Simulation summary

HfTi5N6 (space group P-1) / GGA-PBE (remark: doubtful: it relaxed to a cell whose proportions differ from the given one's by over 8%) / mean density of states in a window of roughly ±0.4 eV centred on EF 0.409 states/eV per atom / G_Hill 177.4 GPa / E_VRH 435.4 GPa / isotropic Poisson ratio (VRH) 0.227 / polycrystalline longitudinal sound velocity 8.510 km s⁻¹ / transverse sound velocity vt of the polycrystalline aggregate 5.056 km s⁻¹
Bi2ZrWO8 (space group C2) / MACE-MPA-0 (machine-learned potential) (remark: without LO-TO splitting) / highest-frequency Γ mode without LO–TO splitting 769 cm-1
indium monotelluride, two-dimensional structure / MACE-MPA-0 (machine-learned potential) (remark: without LO-TO splitting) / highest-frequency Γ mode without LO–TO splitting 191 cm-1
PbPd3S4 (space group Pmmm) / DFT-LDA / cell volume per atom 20.4 Å3/atom
scandium niobate (space group P-4m2), at 15 GPa / GGA-PBE / unit-cell parameter a 3.448 Å / lattice parameter c 5.047 Å / ρ 5.587 g/cm^3 / nearest-neighbor distance averaged over all atoms 1.997 Å / shortest bond length from Sc to its first coordination sphere 2.028 Å / distance from scandium to the furthest atom in its first coordination sphere 2.028 Å
scandium aluminate (space group P63/mmc) / MACE-MPA-0+D3(BJ) (machine-learned potential) / G_Hill 105.0 GPa / E_VRH 268.0 GPa / C11 325.8 GPa / C12 148.8 GPa / C13 141.5 GPa / C33 284.1 GPa [observed: ScAlO3 (perovskite, Pnma): shear modulus 140 GPa (isotropic aggregate value)]
ordered Ge0.5Si0.5C (space group P3m1) / DFT-LDA / cell volume per atom 11.0 Å3/atom
vanadium dioxide (space group Pmc21), on the lattice of MnO2 / revTPSS / mean density of states in a window of roughly ±0.4 eV centred on EF 0.617 states/eV per atom / maximum atom-resolved spin moment 0.759 μ_B
ScBa2TaO6 (space group Amm2) / GGA-PBE / hole conductivity effective mass (directional harmonic mean) 1.647 m0
Bi2SeTe2, two-dimensional structure, +1% uniaxial strain in its plane, at right angles to a shortest lattice vector / HSE06@PBE / calculated lowest direct bandgap 1.731 eV
Zr4CN3 (space group Pm-3m), +2.4% biaxial strain in the (001) plane / GGA-PBE / mean density of states in a window of roughly ±0.2 eV centred on EF 0.301 states/eV per atom / elastic strain energy 24.75 meV atom⁻¹ / average of the two in-plane principal stresses (tension taken as positive) 12.08 GPa
ordered In0.25Al0.75 (space group P-6m2) / DFT-LDA (remark: without LO-TO splitting) / highest-frequency Γ mode without LO–TO splitting 295 cm-1
AlB3N4 (space group Imm2), at 2 GPa / GFN1-xTB (tight binding) (remark: doubtful: it relaxed to a cell whose proportions differ from the given one's by over 8%) / hole conductivity effective mass (directional harmonic mean) 1.340 m0
ZrGeSi2O8 (space group P2/m), -1% biaxial strain in the (100) plane / PBE0@PBE / calculated Eg 4.14 eV
MoNiSi (space group F-43m) / GGA-PBE / cell volume per atom 14.7 Å3/atom
TaWCN (space group P3m1) / GGA-PBE (remark: doubtful: it includes the strain energy of another functional's geometry) / formation energy from the elements -0.38 eV atom⁻¹
SiSSe (space group P3m1) / PBE+D3(BJ) / ρ 3.986 g/cm^3 / nearest-neighbor distance averaged over all atoms 2.375 Å / unit-cell parameter a 3.375 Å / lattice parameter c 5.874 Å / average Si-site bond length (6 nearest neighbors) 2.389 Å [observed: SiSSe (phase not stated): density 2.63 g/cm³ (orthorhombic, shock-synthesised)]
Al4P3Sb (space group R3m), +1% uniaxial strain along [0001] / PET-MAD-S 1.6+D3(BJ) (machine-learned potential) / elastic strain energy 0.830 meV atom⁻¹ / uniaxial stress (tension positive) 1.251 GPa
open-framework silicon (Si24) / GGA-PBEsol / hole conductivity effective mass (directional harmonic mean) 0.296 m0 [observed: Si (Fd-3m): hole mass 0.49 m_e (300 K)]
Sr2SnTiO6 (space group P4/mmm), at 12 GPa / HSE / calculated lowest direct bandgap 4.903 eV
Ca2SbCl (space group P3m1) / DFT-LDA / cell volume per atom 31.8 Å3/atom
Cd4MnO5 (space group C2/m) / r²SCAN / maximum atom-resolved spin moment 4.520 μ_B
half-Heusler titanium cobalt antimonide, -2.4% biaxial strain in the (111) plane / GGA-PBE / lowest zone-center optical phonon frequency (negative if imaginary) 234.6 cm-1 / direction-averaged optical dielectric constant 20.09 / orientationally averaged refractive index in the long-wavelength limit 4.483
Sc2AlN3 (space group I4/mmm) / r²SCAN / calculated Eg 0.64 eV